Simulation summary

amorphous oxide with a metal composition of In:Ga:Zn = 3:1:2, O atom (bonded to 4 Zn; 3.17 Å from the defect) at an O vacancy (charge +2; the missing O was bonded to 1 In, 1 Ga and 2 Zn; nearest metals Zn at 2.0 Å, Zn at 2.3 Å, In at 2.6 Å, Ga at 2.6 Å and In at 3.3 Å) by r²SCAN (remark: not checked against measurements; a learned potential made the glass; without the cell's charged background, about 0.2 eV higher per unit of positive charge; with the core hole its sign may differ) -> initial-state O 1s core-level binding energy shift relative to the O average in the defect-free film 0.25 eV, O 1s BE shift (initial state only, same atom, defective minus pristine) 0.25 eV
amorphous InGaZnO4 of low density (5.53 g/cm³), O atom (bonded to 4 In; 3.82 Å from the defect) at interstitial H (charge -1; as a hydroxyl; nearest metals Zn at 2.4 Å, Ga at 2.5 Å, In at 2.5 Å, In at 2.8 Å and Ga at 3.2 Å) by r²SCAN (remark: not checked against measurements; a learned potential made the glass; metals trap two of the electrons, and in HSE06 such forms are almost never as stable as charge +1; includes a lasting rearrangement of the glass; without the cell's charged background, about 0.2 eV higher per unit of positive charge; with the core hole its sign may differ) -> initial-state O 1s core-level binding energy shift relative to the O average in the defect-free film -0.06 eV, O 1s BE shift (initial state only, same atom, defective minus pristine) 0.10 eV
amorphous In-Ga-Zn oxide (In:Ga:Zn = 1:1:2), O atom (bonded to 2 In and 2 Zn; 3.17 Å from the defect) at an O vacancy (charge 0; the missing O was bonded to 2 In and 2 Zn; nearest metals Zn at 1.7 Å, In at 1.8 Å, In at 2.5 Å, Zn at 2.6 Å and Zn at 3.5 Å) by r²SCAN (remark: not checked against measurements; a learned potential made the glass; with the core hole its sign may differ) -> initial-state O 1s core-level binding energy shift relative to the O average in the defect-free film 0.16 eV, O 1s BE shift (initial state only, same atom, defective minus pristine) -0.04 eV
amorphous oxide of In and Ga in the atomic ratio 1:1, O atom (bonded to 2 In and 1 Ga; 3.10 Å from the defect) at interstitial H (charge -1; as H on metal; nearest metals Ga at 1.6 Å, In at 1.9 Å, Ga at 2.7 Å, In at 2.9 Å and Ga at 3.0 Å) by r²SCAN (remark: not checked against measurements; a learned potential made the glass; usually not the lowest form at this charge; without the cell's charged background, about 0.2 eV higher per unit of positive charge; with the core hole its sign may differ) -> initial-state O 1s core-level binding energy shift relative to the O average in the defect-free film -0.01 eV, O 1s BE shift (initial state only, same atom, defective minus pristine) -0.06 eV